Calculated properties

Task: estimate the r2SCAN result for Ti4Co3IrSb4 (space group P-43m).
Answer: crystallographic density D_x 8.321 g/cm³, mean distance to the closest neighbouring atom 2.555 Å, lattice constant a 5.935 Å, average distance from Co to its 8 nearest neighbors 2.553 Å and average distance from Ir to its 8 nearest neighbors 2.623 Å